Simulation summary

compound	space group	case	theory	remark	result
Pt2ScLaMg	F222	-	vdW-DF2	-	density of electronic states g(E) within roughly 0.4 eV on either side of the Fermi level 0.835 states/eV per atom
W3NbTa2	P4/mmm	-	GGA-PBEsol	-	density of electronic states g(E) within roughly 0.4 eV on either side of the Fermi level 0.722 states/eV per atom; highest Gamma-point phonon wavenumber of the calculated cell 247.8 1/cm
CoMo	Pmma	-	mBEEF	-	density of electronic states g(E) within roughly 0.4 eV on either side of the Fermi level 0.880 states/eV per atom
NbZr5C6	P-3m1	on the lattice of NbTi5C6	GGA-PBEsol	-	density of electronic states g(E) within roughly 0.4 eV on either side of the Fermi level 0.205 states/eV per atom
Ga3IrLa	Fmm2	-	GGA-PBEsol	-	density of electronic states g(E) within roughly 0.4 eV on either side of the Fermi level 0.560 states/eV per atom
MoWTi2S2Se6	Pmm2	-1% biaxial strain in the (010) plane	rVV10	-	density of electronic states g(E) within roughly 0.4 eV on either side of the Fermi level 0.582 states/eV per atom; total energy per atom referenced to zero strain 2.307 meV atom⁻¹; avg. in-plane stress (+ = tension) -1.791 GPa
Ni4Pt4FeMn	P2/m	-	OFR2	not the ground state	density of electronic states g(E) within roughly 0.4 eV on either side of the Fermi level 1.156 states/eV per atom; near-E_F spin polarization -36.98 %; largest atomic spin magnetic moment 3.490 μB
TaVPt2	Fmmm	-	HSE	-	density of electronic states g(E) within roughly 0.4 eV on either side of the Fermi level 0.386 states/eV per atom; highest Gamma-point phonon wavenumber of the calculated cell 258.9 1/cm
TaNb2Hg6In3	Cmmm	on the lattice of TaNb2Au6In3	BEEF-vdW	-	density of electronic states g(E) within roughly 0.4 eV on either side of the Fermi level 0.654 states/eV per atom
PtSn2NbS8	P2/m	-	LDA+SOC	-	density of electronic states g(E) within roughly 0.4 eV on either side of the Fermi level 0.296 states/eV per atom
Ga3Hf4Si5	Cm	-	HSE	-	density of electronic states g(E) within roughly 0.4 eV on either side of the Fermi level 0.270 states/eV per atom
Pd8VTi	P4/m	-	LDA	-	density of electronic states g(E) within roughly 0.4 eV on either side of the Fermi level 1.032 states/eV per atom; largest atomic spin magnetic moment 0.004 μB
Nb2TiHfSe8	C2/m	-	rVV10	-	density of electronic states g(E) within roughly 0.4 eV on either side of the Fermi level 0.535 states/eV per atom; Voigt–Reuss–Hill shear modulus 25.63 GPa; isotropic Young's modulus in the Voigt–Reuss–Hill (VRH) scheme 63.56 GPa; highest Gamma-point phonon wavenumber of the calculated cell 271.2 1/cm; alloy formation enthalpy from the P2/m parent compounds HfNbSe4 and TiNbSe4 3.787 meV atom⁻¹; Poisson's ratio (Voigt–Reuss–Hill average) 0.240
Pb3Si5	Pmm2	-	r²SCAN+rVV10	-	density of electronic states g(E) within roughly 0.4 eV on either side of the Fermi level 0.229 states/eV per atom
SnIn4	C2/m	-	rev-vdW-DF2	-	density of electronic states g(E) within roughly 0.4 eV on either side of the Fermi level 0.471 states/eV per atom
Ag3Pt5	Amm2	-	WC	-	density of electronic states g(E) within roughly 0.4 eV on either side of the Fermi level 0.852 states/eV per atom
VIr3Al2	P4/mmm	-	GGA-PBEsol	-	density of electronic states g(E) within roughly 0.4 eV on either side of the Fermi level 0.453 states/eV per atom; highest Gamma-point phonon wavenumber of the calculated cell 398.8 1/cm
WHfV2S8	Pmm2	on the lattice of V2TiWS8	GGA-PBEsol	-	density of electronic states g(E) within roughly 0.4 eV on either side of the Fermi level 0.468 states/eV per atom; near-E_F spin polarization 14.55 %; largest atomic spin magnetic moment 1.028 μB
GaAlY6Se4	C2/m	-	r²SCAN	-	density of electronic states g(E) within roughly 0.4 eV on either side of the Fermi level 0.243 states/eV per atom; highest Gamma-point phonon wavenumber of the calculated cell 305.3 1/cm; alloy formation enthalpy from the Immm parent compounds Y3GaSe2 and Y3AlSe2 1.664 meV atom⁻¹
BaCdCu2O4	Cmmm	-	HSE	-	density of electronic states g(E) within roughly 0.4 eV on either side of the Fermi level 0.292 states/eV per atom; Voigt–Reuss–Hill shear modulus 29.95 GPa; isotropic Young's modulus in the Voigt–Reuss–Hill (VRH) scheme 79.32 GPa; highest Gamma-point phonon wavenumber of the calculated cell 568.9 1/cm; Poisson's ratio (Voigt–Reuss–Hill average) 0.324; longitudinal sound velocity v_l (polycrystalline) 4.506 km/s
Sn2In5MgNi4	P-42m	-	r²SCAN	-	density of electronic states g(E) within roughly 0.4 eV on either side of the Fermi level 0.424 states/eV per atom; highest Gamma-point phonon wavenumber of the calculated cell 232.8 1/cm; alloy formation enthalpy from the P-43m parent compounds Ni4Mg3In5 and Ni4In5Sn3 -4.471 meV atom⁻¹
HfPtHg	P21/m	-	GGA-PBEsol	-	density of electronic states g(E) within roughly 0.4 eV on either side of the Fermi level 0.437 states/eV per atom; highest Gamma-point phonon wavenumber of the calculated cell 154.9 1/cm
BiCsN	C2/m	-	HSEsol	-	density of electronic states g(E) within roughly 0.4 eV on either side of the Fermi level 0.419 states/eV per atom
Al2NiPtIr2	P4mm	-	LDA	-	density of electronic states g(E) within roughly 0.4 eV on either side of the Fermi level 0.758 states/eV per atom
PtCuFe2	P4/mmm	-	PBEsol+SOC	-	density of electronic states g(E) within roughly 0.4 eV on either side of the Fermi level 0.715 states/eV per atom; largest atomic spin magnetic moment 2.802 μB; largest absolute orbital contribution to an atom's magnetic moment 0.081 μB
Au3Pt	P4/mmm	-	OFR2	-	density of electronic states g(E) within roughly 0.4 eV on either side of the Fermi level 0.453 states/eV per atom
Ti5S2Se6Te2	P3m1	-	r²SCAN+rVV10	-	density of electronic states g(E) within roughly 0.4 eV on either side of the Fermi level 0.371 states/eV per atom
CuAu-I-type MnIr	-	+1.8% shear strain between [110] and [001]	rSCAN	-	density of electronic states g(E) within roughly 0.4 eV on either side of the Fermi level 1.111 states/eV per atom; largest atomic spin magnetic moment 3.405 μB
Ca2IrAgN	P4/mmm	-	rSCAN	-	density of electronic states g(E) within roughly 0.4 eV on either side of the Fermi level 0.369 states/eV per atom
Ni2RuW	Cmmm	-	vdW-DF	-	density of electronic states g(E) within roughly 0.4 eV on either side of the Fermi level 0.757 states/eV per atom
Hg4SiGe3Te4	P3m1	-0.75% biaxial strain in the (0001) plane	LDA	-	density of electronic states g(E) within roughly 0.4 eV on either side of the Fermi level 0.227 states/eV per atom; total energy per atom referenced to zero strain 0.648 meV atom⁻¹; avg. in-plane stress (+ = tension) -0.473 GPa
NbTa2N3	P63/mmc	-	r²SCAN+SOC	-	density of electronic states g(E) within roughly 0.4 eV on either side of the Fermi level 0.250 states/eV per atom